Computed values

With PBE0-D3(BJ)//ωB97X-D3(BJ), we obtain for the gas-phase ion-pair formation e⁻ + Se(OH) → Se⁺ + OH⁻ + e⁻ (remark: not checked against measurements) a thermochemical threshold energy at 0 K of 10.97 eV. With PBE0-D3(BJ)/SMD//B3LYP-D4, we obtain for the oxidation of the Si–Si bond in the silicon cluster model SiH₂(OH)–Si(OH)₃ by aqueous peracetic acid (3 more waters included explicitly, 1 mol dm⁻³ etchant, oxidation proceeds stepwise) (remark: this method missed its lab check) a Gibbs energy of the reactant complex relative to the separated reactants (25 °C) of 3.9 kJ/mol, a Gibbs energy of the first transition state relative to the separated reactants (Si-O forms, 25 °C) of 70.6 kJ/mol, a Gibbs energy of the intermediate relative to the separated reactants (with the bond whole, 25 °C) of 57.5 kJ/mol, a Gibbs energy of the second transition state relative to the separated reactants (Si-O forms, Si-Si breaks and O-O breaks, 25 °C) of 57.1 kJ/mol and a Gibbs energy of the product complex relative to the separated reactants (25 °C) of -561.7 kJ/mol. Calculations on the recoil ejection of Cl from the surface of Cl-modified W(110) (3.5 Cl nm⁻² added to the bare surface) (topmost Cl, bonded to 3 W atoms of the slab, initial velocity along the outward normal, 0.85 nm² supercell, T = 0 K) with r2SCAN meta-GGA (remark: this method missed its lab check on differences between elements' cohesive energies) yield a frozen-atom removal energy (to take neutral Cl far away with every atom frozen) of 4.28 eV. With RPBE//rev-vdW-DF2, we obtain for Ru(acac)3* + O* → Ru(CH₃C(O)CHC(CH₂)O)(acac)2* + OH* on Ru(101̄1) (acac: acetylacetonate) (remark: close to its periodic image, so may depend on the cell's size; the barrier may be too low, as DFT didn't follow the whole path) an activation barrier from the separately adsorbed reactants of 0.90 eV.